First-principles data

[DD-r2SCAN] InGaZnO4 (P2/m), Al on Ga's site next to N on O's site, with its cations ordered, in its lowest form at each charge (remark: the pair may not be bound; not checked against measurements): lowest principal value of the defect elastic dipole, q = -1, Fermi energy at the valence-band maximum (expansion positive) = -3.0 eV, intermediate principal component of the defect elastic dipole in charge state -1, Fermi energy at the valence-band maximum, positive for a defect that expands the host = -2.0 eV, maximum eigenvalue of the elastic dipole tensor P_ij for q = -1 and E_F = E_VBM (positive = expansive) = 0.0 eV
[transition-state theory with Eckart tunneling on ωB97M-V//ωB97X-D3(BJ)] the gas-phase abstraction NbBr5 + CH3 → NbBr4 + CH3Br (remark: not checked against measurements): base-10 logarithm of the high-pressure-limit probability of reaction per collision at 100 °C = -5.0, base-10 logarithm of the high-pressure-limit probability of reaction per collision at 200 °C = -4.6, base-10 logarithm of the high-pressure-limit probability of reaction per collision at 300 °C = -4.4, base-10 logarithm of the high-pressure-limit probability of reaction per collision at 400 °C = -4.2
[r2SCAN] amorphous indium gallium oxide (1:2 In:Ga) with one O replaced by F, charge state +1, fluoride ion, F–Ga bond lengths 1.98 and 2.00 Å (remark: a learned potential made the glass): harmonic frequency of the defect's highest localized mode with the host clamped = 358 cm-1, net atomic charge of that F from Bader analysis = -0.79 e
[r2SCAN] cubic Cu (Fm-3m), free-standing wire, 1.57 nm across and running along [110],, 43 atoms/cell: DOS at E_F = 0.272 states/(eV atom)
[HSE06-D3//r2SCAN+rVV10] SiCl4 adsorbed on a clean amorphous HfO2 surface, non-dissociative adsorption, θ = 0.84 nm⁻² (remark: not checked against measurements; one small patch, and a learned potential made the glass; at best metastable, as a reacted form is lower in r2SCAN+rVV10): adsorption energy, negative when adsorption is favourable = -1.74 eV
[PBEsol on r2SCAN+rVV10 geometries] bulk ZrO2 crystal with the polar Pca2_1 structure, equilibrium lattice at zero stress (remark: not checked against measurements): optical permittivity normal to (001) = 5.43
[r2SCAN+rVV10] a-Si3N4 with 4.3 NH2/nm² and 4.3 NH/nm², HfCl4 adsorbed on a full inhibitor layer of hexafluoroacetylacetone (enol) (bound by Hhfac + NH2* → C5HO2F6* + NH3; 1.7 per nm²), surface cell area 1.16 nm² (remark: not checked against measurements; one patch of a glass that a learned potential made; the slab has a lower form): energy of molecular adsorption, with negative values meaning bound = -0.90 eV
[HISS] Al dangling bond (backed by three N) near the interface of Si3N4 on the polar faces of Al0.25Ga0.75N, 0.7 Å into the Al0.25Ga0.75N from interface 1, the metal face, (0001), of Al0.25Ga0.75N against Si3N4, Fermi level at the VBM of Al0.25Ga0.75N, against H2 molecules (remark: one site in one model; not checked against measurements): formation energy starting from the H-saturated site, charge state q = +1 = -2.22 eV, formation energy starting from the H-saturated site, charge state q = 0 = 1.47 eV, formation energy starting from the H-saturated site, charge state q = -1 = 6.16 eV
[RPBE ΔSCF on r2SCAN+rVV10 geometries] NiSi(010) (clean surface, Pnma indexing, b = shortest axis), Cl atom (bonded to Si, and to Ni of the surface; one of 2 alike) of intact adsorbed SiMeCl3, at a coverage of 0.89/nm² (remark: its lab check passed, but had no case like this; the thin slab distorts; the surface is metastable, as it has a lower form; at best metastable, as a reacted form is lower): Cl 2p3/2 binding energy (referenced to the Fermi level, calibrated to one measured line) = 198.46 eV
[r2SCAN + T-matrix and Boltzmann transport] cubic BAs (F-43m), Ni on B's site, charge -1, 2 unpaired electrons, no free-carrier scattering, 1e20 defects/cm³ (remark: this method missed its lab check on dopants that give free carriers; leaves out scattering by the defect's spin or reorientation): LTC at 300 K with a 20 nm boundary MFP = 17.2 W/(m·K), LTC at 300 K with a 100 nm boundary MFP = 40.4 W/(m·K), LTC at 300 K with a 1000 nm boundary MFP = 64.5 W/(m·K)
[RPBE on r2SCAN geometries] zirconium in place of an ruthenium atom in amorphous Ru50Ta50, averaged over sites (remark: not checked against measurements; a learned potential made the glass; only 2 sites gave a value; sites were chosen for an easy hop of the host's atom): E_m into a neighbouring V_Ru = 0.12 eV
[r2SCAN] bixbyite In2O3, O–O defect pair (O_i–O_i), lowest formation energy configuration for each q (remark: not checked against measurements): charge-state transition level (0/2−) referenced to the VBM = 1.58 eV, pressure coefficient of ε(0/-2) − E_V = 4 meV/GPa, pressure coefficient of E_C − ε(0/-2) = 30 meV/GPa
[scalar-relativistic MP2] pair of neutral Mn and Cs atoms in vacuum, zero of energy at infinitely separated atoms, lowest electronic state obtained (remark: not checked against measurements): two-body interaction energy at 0.9 Å separation = 259.5 eV, two-body interaction energy at 1 Å separation = 162.4 eV, two-body interaction energy at 1.1 Å separation = 105.2 eV, two-body interaction energy at 1.2 Å separation = 70.67 eV, two-body interaction energy at 1.3 Å separation = 46.57 eV, two-body interaction energy at 1.4 Å separation = 30.45 eV
[B3LYP-D4/C-PCM] the first transition state in the aqueous oxidation of the Si-H bond of Si(GeH3)2(OH)-H (a cluster model of SiGe) by H2O2, 3 further explicit waters, etchant at 1 mol/L, multistep oxidation; at this point: Si-O forms and H transfer: Si-H bond distance (bond to the leaving group) = 1.534 Å, imaginary-mode frequency ν_i (magnitude) = 224 cm-1, r(Si–O, forming) = 2.000 Å, angle between the forming bond and the leaving-group bond = 174 deg
[B2GP-PLYP-D3(BJ)//ωB97X-D3(BJ)] gas-phase dissociative electron attachment e⁻ + Zr(iPr)(OMe)3 → Zr(iPr)(OMe)2 + OCH3⁻ (remark: not checked against measurements): thermodynamic energy threshold E_thr at 0 K = 3.67 eV
[optB88-vdW//rev-vdW-DF2] AlH2(N(CH3)3)(ads) → AlH(N(CH3)3)(ads) + H(ads) on Ru(0001) (remark: this method puts whole depositions too far uphill): ΔE_rxn (species adsorbed separately) = 0.01 eV
[DD-PBE0] interstitial H in amorphous Ga-Zn oxide (Ga:Zn = 1:2), 156-atom sample no. 7, Fermi level at the conduction band minimum, against ½H2 (remark: a learned potential made the glass; not checked against measurements): ΔE_f of the most stable configuration among the sites, q = +1 = -0.44 eV, formation energy at the energetically preferred site for net charge -1, taking only the hydride form for the -1 state = -0.41 eV
[r2SCAN] Lu-substituted wurtzite Al0.75Sc0.25N (12.5% cation-site substitution), zero external stress, random alloy modelled by one Al30Sc12Lu6N48 SQS, no domain walls (remark: the same calculation in r2SCAN+rVV10 missed its lab check): piezoelectric coefficient d33 = 24.0 pm/V, piezoelectric coefficient d31 = -8.8 pm/V, piezoelectric coefficient d15 = -2.2 pm/V, piezoelectric strain coefficient d33,f of a laterally clamped film, along c = 12.62 pm/V
[binary-encounter-Bethe (BEB) theory on Hartree-Fock orbitals with an ωB97M-V threshold] gaseous CH2(SiMe3)2, name: bis(trimethylsilyl)methane (remark: not checked against measurements): electron-impact ionisation rate coefficient for Maxwellian electrons at kT = 2 eV = 4.4e-16 m³/s, electron-impact ionisation rate coefficient for Maxwellian electrons at kT = 3 eV = 4.2e-15 m³/s, electron-impact ionisation rate coefficient for Maxwellian electrons at kT = 5 eV = 3.1e-14 m³/s, electron-impact ionisation rate coefficient for Maxwellian electrons at kT = 10 eV = 1.8e-13 m³/s
[RPBE ΔSCF on r2SCAN+rVV10 geometries] Mo(110), with half a layer of O in threefold hollows (2×1), O atom (bonded to C, and to 3 Mo of the surface) of intact adsorbed hexafluoroacetylacetone (enol), coverage 0.89 per nm² (remark: its lab check passed, but had no case like this; at best metastable, as a reacted form is lower): O 1s binding energy (referenced to the Fermi level, calibrated to one measured line) = 532.18 eV
[PBEsol on HSE06 geometries] c-Si, Au–B defect pair (AuSi–BSi), charge 0, spin 1, about C1 symmetry, nucleus: Si with 3 Si at 2.34 to 2.37 Å and 1 Au at 2.49 Å, 4.07 Å from the atom with the most spin (remark: the ground state is unsure; the isotropic part lacks core polarization): ²⁹Si a_iso = -49.1 MHz, ²⁹Si dipolar hyperfine coupling T (A∥ = a_iso + 2T) = -10.9 MHz
[r2SCAN+rVV10] wurtzite AlN with Zn on 16.7% of the cation sites and Hf on 16.7% of the cation sites, (0001) film at -2% biaxial strain, one quasi-random Al32Zn8Hf8N48 cell: average Bader charge per Al atom = 2.50 e, average Bader charge per Zn atom = 1.09 e, average Bader charge per Hf atom = 2.31 e, average Bader charge per N atom = -2.23 e
[ωB97M-V without VV10//ωB97X-D3(BJ)] gaseous Ru(CO)2(N2), name: dicarbonyl(dinitrogen)ruthenium: net dipole moment = 3.80 D
[ωB97M-V/SMD//B3LYP-D4] first transition state in the aqueous cleavage of the Si-C bond of Si(CH2SiH3)2(OH)-CH2SiH3 (a cluster model of SiC or SiCO) by HF2⁻, 3 further explicit waters, etchant at 1 mol/L, associative path; at this point: Si-F forms: WBI of the Si–C bond to the leaving group = 0.81, IAO partial charge of the central Si = 1.55 e, IAO charge on the leaving C = -1.08 e, bond order (Wiberg) of the nascent Si–F bond = 0.11